Computed values

[PBE+D3(BJ)] ordered InTe₀.₂₅S₀.₂₅Se₀.₅ in Cm (remark: doubtful: the gap is so narrow that the bands may be inverted): hole mass (harmonic mean over directions) = 0.092 m_e
[GGA-PBEsol] GaVC₂ in R3m, neutral vanadium antisite on the Ga site, pure-element reservoirs, 28-atom supercell (remark: doubtful): formation energy = -0.58 eV
[GGA-PBE] PbTi3O8 in Cmmm, neutral Ti vacancy (site 1 of 2), 24-atom cell, from the pure elements (remark: doubtful: it includes the strain energy of another functional's geometry): formation energy = 14.78 eV
[rVV10] NbSnSeS3 in Pm, sheet, 2 layers (remark: doubtful: it includes the strain energy of another functional's geometry): cleavage energy = 0.39 J/m2
[GGA-PBE] B2 NiMn: magnetic moment = 2.15 μB/atom
[PW91+SOC] ordered AlAs₀.₇₅P₀.₂₅ in P4̄3m: electron effective mass = 0.30 m_e
[RPBE] ZnTe (zinc telluride): bulk modulus = 44 GPa [lab value: bulk modulus 51 GPa (zincblende)]
[GGA-PBEsol] YMn₂GeC in Cmcm, (100) face, 3.7 Å thick film: density of states within about 0.2 eV of the Fermi level = 0.900 states/eV per atom, spin polarisation near the Fermi level = 0.72 %, largest spin moment on one atom = 1.457 μB
[r²SCAN] ScIn3O6 in Cm: electron effective mass = 0.27 m_e
[rev-vdW-DF2] SnSb₂Te₄ in R3̄m, ultrathin sheet, layer number N = 1: mean distance to the nearest neighbour = 3.073 Å, height between the outermost atoms = 11.17 Å, lattice constant a = 4.335 Å
[PET-OMAD-S (machine-learned potential)] Hf₄SiCN₂ in C2/m, neutral point defect Si_N, pure-element reservoirs, 24-atom supercell: formation energy = 3.33 eV
[GGA-PBE] t-zirconia (remark: doubtful: it includes the strain energy of another functional's geometry): formation energy = -3.39 eV/atom [lab value: ZrO2 (monoclinic, P21/c): formation enthalpy -258.5 kcal/mol (298 K)]
[LDA] Ta₂NbAl₉ in C2/m, (100) face, 20.4 Å thick film: surface energy = 1.91 J/m2
[r²SCAN] Na₃BiO₄ in I4̄2m, (100) face, 7.9 Å thick film: electron affinity = 5.03 eV
[GGA-PBE] ordered AlP₀.₅As₀.₅ in R3m: theoretical widest gap near the Fermi level = 1.415 eV, theoretical gap between filled and empty levels = 1.415 eV
[HSE] SiO₂ (silica), (100) thin film, approximately 8 Å thick, with S on the outermost O sites: electron affinity = 1.63 eV
[GGA-PBEsol] PdNi in P-6m2, Co substituting for Ni, 1 in 18 (remark: doubtful): net spin moment of the cell = 18.35 μB
[PBE+D3(BJ)] NbMoSSe3 in P3m1, I substituting for Se (site 1 of 3), 1 in 12: substitution energy = 0.46 eV
[LDA] PdTaNbS₆ in Cm, ultrathin sheet, 2 layers thick: density of states within about 0.2 eV of the Fermi level = 0.157 states/eV per atom
[GGA-PBEsol] Al₆As₅P in Cm (remark: doubtful: it includes the strain energy of another functional's geometry): formation energy = -0.45 eV/atom
[LDA] VSiC2 in P3m1, Al substituting for Si, 1 in 9 (remark: doubtful: it includes the strain energy of another functional's geometry): substitution energy = 0.27 eV
[r²SCAN] ScBi₂FeO₆ in R3 (remark: not the ground state): magnetic moment = 0.50 μB/atom
[GGA-PBE] BiSbO₄ (bismuth antimonate) in Cmmm, (010) face, 14.9 Å thick film: ionization potential = 6.02 eV
[MACE-MPA-0 (machine-learned potential)] CuAl2-type Ta₂Ni in I4/mcm, (101) face, 9.6 Å thick film: surface energy = 2.48 J/m2
[GGA-PBEsol] KFe2As2 in I4/mmm, (101) surface, 3.6 Å film: surface energy = 1.01 J/m2
[optB86b-vdW] TaMoS₄, point defect P_S (next to 1 Mo and 2 Ta) in a sheet, x_P = 4.17%: density of states within about 0.4 eV of the Fermi level = 0.472 states/eV per atom
[GGA-PBEsol] hcp nickel in P6₃/mmc, (0001) face, 16.3 Å thick film: density of states within about 0.2 eV of the Fermi level = 2.072 states/eV per atom, spin polarisation near the Fermi level = -83.15 %, largest spin moment on one atom = 0.717 μB
[GGA-PBE] MoRuGe₂ in P2₁, (100) face, 14.7 Å thick film: density of states within about 0.2 eV of the Fermi level = 0.729 states/eV per atom
[PET-OMat-S (machine-learned potential)] Mn₃S₂Se in Immm, (010) face, 4.9 Å thick film: surface energy = 0.24 J/m2
[GGA-PBEsol] AlGaP2 in Cm: volume = 20.6 Å³/atom
[AM05] PtTe in R3̄m, (112̄0) face, 7.9 Å thick film: work function = 4.91 eV
[PET-OMAD-S (machine-learned potential)] CdZnTe2 in P3m1, (11-20) surface, 4.5 Å film: surface energy = 0.22 J/m2